{"compound": "Sc2AuAl3(10-10)", "space_group": "No. 194", "system": "4.6 Å film", "method": "BEEF-vdW", "calculated band gap [eV]": 0.0}
{"compound": "inverse Heusler Fe2NiGa", "method": "r²SCAN", "density of states within about 0.4 eV of the Fermi level [states/eV per atom]": 0.515, "spin polarisation near the Fermi level [%]": -29.19, "largest spin moment on one atom [μB]": 2.803}
{"compound": "Nb4AlC2As(11-20)", "space_group": "No. 187", "system": "4.8 Å film", "method": "GGA-PBEsol", "density of states within about 0.2 eV of the Fermi level [states/eV per atom]": 0.661}
{"compound": "Hf5Ge3N", "space_group": "No. 193", "system": "neutral C at an interstitial site, 36-atom cell", "method": "r²SCAN", "density of states within about 0.4 eV of the Fermi level [states/eV per atom]": 0.351}
{"compound": "ZrS2Br2", "system": "neutral Zr-site vacancy in a sheet, 30-atom cell, from the pure elements", "method": "r²SCAN", "defect formation energy [eV]": 8.2}
{"compound": "CaP2N4", "space_group": "No. 9", "system": "neutral N-site vacancy (site 2 of 4), 28-atom cell, from the pure elements", "method": "GGA-PBEsol", "defect formation energy [eV]": 3.2}
{"compound": "In3Ga3S2Te4", "space_group": "No. 8", "system": "Se replacing S (site 1 of 2), 1 in 6", "method": "r2SCAN+D3(BJ)", "calculated widest gap near the Fermi level [eV]": 1.242, "calculated gap between filled and empty levels [eV]": 1.242}
{"compound": "ScIn2Al2N5", "space_group": "No. 8", "system": "neutral Al-site vacancy (site 2 of 2), 30-atom cell", "method": "SOGGA", "net spin moment of the cell [μB]": 1.034, "largest spin moment on one atom [μB]": 0.311}
{"compound": "SnGe2", "space_group": "Pmm2", "system": "neutral Ge vacancy (site 8 of 8), 24-atom cell, Sn-rich", "method": "SevenNet-l3i5 (machine-learned potential)", "defect formation energy [eV]": 1.0}
{"compound": "Sr2LaTaO6", "space_group": "No. 14", "system": "neutral Ta-on-La antisite defect, 40-atom cell", "method": "mBEEF", "remark": "doubtful: the moment doesn't fit the electron count, so bands are partly filled on this k-mesh", "calculated widest gap near the Fermi level [eV]": 3.290, "calculated gap between filled and empty levels [eV]": 0.000}
{"compound": "TiAl2", "space_group": "No. 194", "system": "Mn replacing Ti, 1 in 12", "method": "HSE12s", "spin polarisation near the Fermi level [%]": 17.06, "net spin moment of the cell [μB]": 2.255, "largest spin moment on one atom [μB]": 4.471}
{"compound": "TiVO4", "space_group": "No. 29", "system": "Cr replacing vanadium, 12.5% Cr", "method": "HISS", "net spin moment of the cell [μB]": 9, "largest spin moment on one atom [μB]": 2.571}
{"compound": "Ga2Al4N3P3", "space_group": "No. 156", "system": "Sn replacing P (next to 4 Ga), 1 in 12", "method": "HSE", "remark": "doubtful: it includes the strain energy of another functional's geometry", "substitution energy [eV]": 3.0}
{"compound": "SrMg2Sn4", "space_group": "No. 2", "system": "Ga replacing Sn (site 4 of 4), 1 in 16", "method": "r²SCAN", "substitution energy [eV]": -0.1}
{"compound": "Mn3N(11-20)", "space_group": "No. 187", "system": "5.1 Å film", "method": "HSE", "remark": "doubtful: the result may owe much to the strain of another method's geometry", "work function [eV]": 3.6}
{"compound": "HfPt7", "space_group": "No. 12", "method": "r2SCAN+D3(BJ)+SOC", "density of states within about 0.4 eV of the Fermi level [states/eV per atom]": 0.768}
{"compound": "Cs2GeSe3", "space_group": "No. 12", "system": "Sb replacing Se (site 1 of 3), 1 in 18", "method": "r²SCAN", "net spin moment of the cell [μB]": 1, "largest spin moment on one atom [μB]": 0.359}
{"compound": "La3Zn2Ga", "space_group": "Cmmm", "system": "(100) surface, 5.2 Å film", "method": "HSE", "calculated band gap [eV]": 0.0}
{"compound": "cesium nickel bromide (CsNiBr3)", "space_group": "No. 194", "system": "neutral H at an interstitial site, 30-atom cell", "method": "GAM", "calculated widest gap near the Fermi level [eV]": 0.647, "calculated gap between filled and empty levels [eV]": 0.647}
{"compound": "VTa2Si2", "space_group": "No. 127", "method": "r²SCAN", "energy of formation [eV/atom]": -0.6}
{"compound": "Mo3S3I", "space_group": "No. 148", "system": "Br replacing I, 1 in 4", "method": "HSE", "remark": "doubtful: the cell isn't fully relaxed", "density of states within about 0.4 eV of the Fermi level [states/eV per atom]": 0.366}
{"compound": "MgCdZn4S6", "space_group": "No. 156", "system": "neutral H at an interstitial site, 36-atom cell", "method": "r²SCAN", "remark": "doubtful: the moment doesn't fit the electron count, so bands are partly filled on this k-mesh", "net spin moment of the cell [μB]": 0.875, "largest spin moment on one atom [μB]": 0.164}
{"compound": "LaPtGa3(100)", "space_group": "No. 107", "system": "6.5 Å film", "method": "r2SCAN+SOC", "remark": "doubtful: it includes the strain energy of another functional's geometry", "surface energy [J/m2]": 1.2}
{"compound": "CdGaSbSe", "space_group": "R3m", "system": "Te substituting for Sb, 1 in 13", "method": "HSE", "remark": "doubtful", "substitution energy [eV]": 0.3}